Within GGA-PBEsol, AgAl₂CuSe₄ (I4̄) (under biaxial strain of -1% in the (001) plane) is found to have a lattice strain perpendicular to the (001) planes of 1.337 %. Within rev-vdW-DF2, Br₂MnO₂Ti (Pmm2) (same cell size and shape as MnZrO₂Br₂) is found to have a magnetization M of 0.00 μ_B/atom.